DFT results

4H-SiC, pair made of Be on the Si site and Ti on the Si site, most stable geometry for each charge state | DFT (r2SCAN) (remark: not checked against measurements) | lowest principal value of the elastic dipole tensor for q = -2, E_F = E_VBM (positive = expansive): 4.4 eV | P_2 (principal elastic dipole components ordered P_1 ≤ P_2 ≤ P_3, positive = expansive), q = -2, E_F = E_VBM: 7.0 eV | largest eigenvalue of the defect force-dipole tensor at charge -2, with the Fermi level at the valence band edge (positive when the defect expands the lattice): 7.1 eV
diffusion of the pair of substitutional Mg and a vacancy on Ni sites along the (011) twin boundary in MnP-type NiSi | DFT (PBEsol) (remark: not checked against measurements) | energy change on moving the defect from bulk NiSi to the boundary (negative if energetically favourable): -0.92 eV
low-cristobalite SiO2(101) carrying 4.9 non-geminal silanols per nm², with 2.5 HCl per nm² added, one impact of a neutral 50 eV Ar atom, incident along the normal, on a line that passes 1.64 Å from O 0.3 Å below the top and 1.97 Å from H at the top, slab at 0 K, depths below the host's highest atom, negative above it | r2SCAN molecular dynamics (remark: one trajectory, not a mean) | change in potential energy ΔU at t = 26.1 fs: 4.24 eV | change in potential energy ΔU at t = 30.5 fs: 5.43 eV | change in potential energy ΔU at t = 40.1 fs: 22.18 eV | change in potential energy ΔU at t = 49.9 fs: 18.56 eV | change in potential energy ΔU at t = 106.9 fs: 28.83 eV | change in potential energy ΔU at t = 285.9 fs: 18.69 eV
hydroxylated (-111) surface of monoclinic HfO2 with 2.3 terminal OH/nm² and 2.3 bridging OH/nm², band of the O-H stretch of hydrogen-bonded OH bonded to two Hf (the lower in wavenumber of 2 such; one mode per cell) at the reacting site after the step O-H* + SiCl4 → O-SiCl3* + HCl, simulation cell of 1.3 nm² | DFT (PBEsol) (remark: such values missed their lab check in r2SCAN+rVV10; the product may have lower forms) | harmonic frequency: 2785 cm⁻¹
Ga on As's site near the interface of Al2O3 on cation-terminated In0.5Ga0.5As(001), 2.6 Å into the In0.5Ga0.5As from interface 1, the upper cation-terminated (001) face of In0.5Ga0.5As against Al2O3, at a site bonded to 2 Ga + 2 In | hybrid DFT (HSE06) (remark: one site in one model; its depth differs with its charge; this method missed its lab check) | isotropic 69Ga hyperfine splitting constant of the atom bearing the most spin density, in the +1 charge state: 1532.2 MHz
CuAu-type In0.5Ga0.5As, interstitial S atom, ordered alloy, at the energy minimum of the migration path | DFT (r2SCAN) (remark: a rival form or path lies close; not checked against measurements) | lowest eigenvalue of the elastic dipole tensor in charge state 0 (positive for lattice expansion): 3.1 eV | intermediate eigenvalue of the elastic dipole tensor in charge state 0 (positive for lattice expansion): 5.9 eV | maximum eigenvalue of the elastic dipole tensor P_ij for q = 0 (positive = expansive): 17.4 eV
the second transition state in the aqueous cleavage of the Si-Si bond of SiHF2-SiH3 (a cluster model of silicon) by HF with H3O⁺, 3 further explicit waters, etchant at 1 mol/L, its parts already together, associative path; at this point: Si-Si breaks and H transfer | B3LYP-D4/C-PCM | silicon–silicon separation along the bond to the leaving group: 2.973 Å | magnitude of the imaginary frequency ν‡: 175 cm⁻¹
solid Ga2(C3H7S)6 (C3H7S has SMILES CC(C)[S-]), molecular crystal, space group P-1, 1 formula unit per primitive cell, hypothetical packing copied from the Al analogue, an ordered model of a disordered crystal | PBE0-D4//rev-vdW-DF2 (remark: the same calculation in rev-vdW-DF2 missed its lab check on differences between like compounds; melting and decomposition are ignored; this method overstates metal-organics' vapor pressures, on average over tenfold) | log₁₀(P_sat/Pa) at 25 °C: -4.2 | log₁₀(P_sat/Pa) at 125 °C: 1.9 | log₁₀(P_sat/Pa) at 175 °C: 3.9 | log₁₀(P_sat/Pa) at 225 °C: 5.5 | temperature for a sublimation pressure of 1 Torr: 404 K
reaction Cu(dmap)2* → Cu(CH3N(CH3)CH2CH(CH2)O)(dmap)* + H* on Al-terminated θ-CuAl2(001), dmap: 1-dimethylamino-2-propoxide | r2SCAN+rVV10//rev-vdW-DF2 (remark: the same calculation in rev-vdW-DF2 missed its lab check; a bond is so stretched that an adsorbate may be little more than its pieces) | forward barrier E_a,fwd, referenced to the adsorbed reactant: 1.95 eV
amorphous In-Ga oxide (In:Ga = 1:1), In atom (bonded to 5 O at 2.07 to 2.21 Å), defect-free, quenched sample 5 | LAK on r2SCAN geometries (remark: such values missed their lab check, which had only other elements; a learned potential made the glass) | ¹¹⁵In C_Q: 292 MHz
GaAs, pair made of Sn on the Ga site and an interstitial H atom, q = 0 | DFT (r2SCAN) | average Bader charge of 3 As atoms 5.4 Å from the defect center: -0.67 e
pristine nickel (111) substrate, Co atom (in C6H5CoO; bonded to 6 C, and to 2 Ni of the surface) of the adsorbed product of the step CoCp(CO)2 → Co(C5H5)(CO)* + CO*, adsorbate coverage of 1.20 per nm² | RPBE ΔSCF on r2SCAN+rVV10 geometries (remark: its lab check passed, but had no case like this; its calibration, in a metal, may not carry over; the product may have lower forms; about the mean of a spin-split line; less sure for a transition metal in a compound) | Co 2p3/2 binding energy (referenced to the Fermi level, calibrated to one measured line): 778.60 eV